Simulation summary

Formula; System; Theory; Remark; Result
α-cristobalite SiO2(101) terminated by 4.9 non-geminal single silanol groups per nm²; "reaction O-SiMe3* + O → O-SiMe2(CH2)* + OH (hydrogen abstraction by a radical; following O-H* + SiMe3(NMe2) → O-SiMe3* + HNMe2; the grafted Si is bonded to one O of the surface), A = 1.63 nm² per surface cell"; RPBE//r2SCAN+rVV10; not checked against measurements; "adsorption energy before reaction (negative if bound) -0.02 eV; reaction energy (from the separated reactants to the separated products) -0.17 eV; reaction energy (from the separated reactants to the separated products, at the best site found) -0.22 eV; reaction energy (from the separated reactants to the adsorbed products, before desorption) -0.19 eV; desorption energy of the gaseous product 0.02 eV"
the reaction Al(N(CH3)2)I* → AlI* + N(CH3)2* on Al-terminated Al3Ta(110); -; rev-vdW-DF2; this method missed its lab check; activation barrier from the adsorbed reactant 1.13 eV
Σ49 (9-14)[11-2] symmetric tilt grain boundary in fcc Cu; -; DFT-r2SCAN; this method missed its lab check; "grain boundary energy 1.033 J/m²; excess volume per area 0.30 Å"
CH3CNHCH2* → CH3CNCH2* + H* on Ni/Si-terminated NiSi(111); -; harmonic transition-state theory on r2SCAN+rVV10//rev-vdW-DF2; the same calculation in rev-vdW-DF2 missed its lab check on barriers; "log10 of the forward rate constant in s⁻¹ (200 °C) 2.9; log10 of the forward rate constant in s⁻¹ (300 °C) 4.5; log10 of the forward rate constant in s⁻¹ (400 °C) 5.6; log10 of the backward rate constant in s⁻¹ (300 °C, per site at unit coverages) -0.1"
β-Si3N4(0001) surface with 6.0 NH2 and 6.0 NH groups per nm²; etch step (*N)2(*NH)SiF + H2O(g) + H2O(g) → (*N)2SiF(OH)···*NH2 + H2O(g) (H2O adding across the Si-N back bond (to *NH), with a second H2O as the proton's relay), surface area of 1.50 nm² per cell; transition-state theory on rev-vdW-DF2//r2SCAN+rVV10; "r2SCAN+rVV10 missed its lab check on barriers; a lower path may exist"; "log10 of the rate constant of crossing the barrier in s⁻¹ (from the adsorbed state, 25 °C) -16.5; log10 of the rate constant of crossing the barrier in s⁻¹ (from the adsorbed state, 250 °C) -4.6; log10 of the rate constant of crossing the barrier in s⁻¹ (from the adsorbed state, 600 °C) 1.7"
OH-covered β-Ga2O3(010) with 5.8 terminal OH nm⁻² and 5.8 bridging OH nm⁻²; "band of the bend of OH bonded to Ga (the 2nd highest in wavenumber of 4 such; 2 modes per cell), in-plane cell area of 1.4 nm²"; DFT-PBEsol; not checked against measurements; infrared intensity (per cell, field normal to the surface) 88 km/mol
the gas-phase reaction Hf(NMe2)3(NEt2) → HfH(NMe2)3 + EtN=CHMe; -; transition-state theory on CCSD(T)//PBE0-D3(BJ); "not checked against measurements; the saddle lies below the separated products"; "log10 of the high-pressure rate constant in s⁻¹ (200 °C) -5.3; log10 of the high-pressure rate constant in s⁻¹ (300 °C) -2.1; log10 of the high-pressure rate constant in s⁻¹ (400 °C) 0.2"
substitutional Br at the Al site 5.5 Å below the Al-terminated γ-TiAl(110) surface; reference cell for Miller indices: 4 atoms; rev-vdW-DF2; this method missed its lab check on pure metals; substitution energy (Br taken from gaseous HBr minus ½ H2, Al returned to solid Al) 2.35 eV
isolated Rb⁰–Mo⁰ atom pair; collision: head-on, energy: CM frame, electronic state: lowest found; scalar-relativistic ωB97M-V; not checked against measurements; "distance of closest approach (at 1 eV) 2.344 Å; distance of closest approach (at 3 eV) 2.081 Å; distance of closest approach (at 10 eV) 1.744 Å; distance of closest approach (at 30 eV) 1.465 Å; distance of closest approach (at 100 eV) 1.165 Å; distance of closest approach (at 300 eV) 0.907 Å"
B/P co-doped amorphous silica (3 B and 2 P per 14 Si, Si28B6P4O75 supercell); one HCl molecule, lowest-energy site in one cell, centered 3.07 Å from the nearest atom of the pristine glass, shortest contact H–O 1.88 Å; rev-vdW-DF2 on r2SCAN+rVV10 geometries; "not checked against measurements; the glass is a bond-switching model; for the intact gas, which may also react with the glass"; solution energy (from the free gas, negative if bound) -0.35 eV
clean RuAl(110); "surface Ru atom (bonded to H, 6 Al and 4 Ru, and to Si of the adsorbate; 0.1 Å above the adsorbate-free surface's top heavy atom) beside reacted SiHCl3 (split into Cl2Si (on Ru), H (on Ru) and Cl (on Al and Ru)), at a coverage of 1.00/nm²"; r2SCAN on r2SCAN+rVV10 geometries; other products may be lower; "Bader charge of Ru (ground state) -1.83 e; Bader charge of Ru (with the core hole, counting its charge) -1.69 e"
rock-salt MgO with 4 Be for Mg in 16 formula units; one quasi-random cell, (001) film clamped to the lattice of NbN, space group P1, pseudocubic axes a ≤ b; PBEsol on r2SCAN+rVV10 geometries; "this method missed its lab check; the rock-salt cell is far from its ideal form"; "optical permittivity along a 3.18; optical permittivity along b 3.20; optical permittivity along c 3.11"
near-interfacial V_O in an amorphous HfO2/In2O3 bilayer, both layers amorphous; 4-coordinated site (all In) in amorphous In2O3, 6.5 Å away from interface 1; DFT-HSE06; one site in one model; "net spin moment (charge state 0) 0.00 μB; shortest distance across the vacancy, In-In (charge state 0) 3.38 Å"
elementary step CH2NCH* → CH2NC* + H* on the N-terminated (10-11) surface of ε-phase TaN; -; harmonic transition-state theory on RPBE//rev-vdW-DF2; the barrier may be too low, as DFT didn't follow the whole path; "log10 of the forward rate constant in s⁻¹ (200 °C) 2.2; log10 of the forward rate constant in s⁻¹ (300 °C) 4.2; log10 of the forward rate constant in s⁻¹ (400 °C) 5.6; log10 of the backward rate constant in s⁻¹ (300 °C, per site at unit coverages) 4.7"
Si occupying a single Zr vacancy 4.6 Å below the ZrSi2(021) surface with Si termination; axes c < a < b; rev-vdW-DF2; metastable, as a structure with a displaced host atom lies lower; "height of Si above the clean surface's top atoms -3.96 Å; displacement of Si from the lattice site 0.76 Å; distance from Si to the nearest Si 2.49 Å; Bader charge of Si 0.00 e; largest displacement of a host atom 0.35 Å"
reduced-density amorphous InGaZnO4 (ρ = 4.75 g cm⁻³); "O atom (bonded to 2 In and 2 Zn; 3.79 Å from the defect) at an O vacancy holding two H (charge +2; as one H on metal and a hydroxyl; the missing O was bonded to 2 In, 1 Ga and 1 Zn; nearest metals Zn at 2.0 Å, Ga at 2.1 Å, In at 2.6 Å, In at 2.7 Å and Ga at 3.3 Å)"; LAK on r2SCAN geometries; "such values missed their lab check; a learned potential made the glass"; quadrupole coupling C_Q of ¹⁷O 2.41 MHz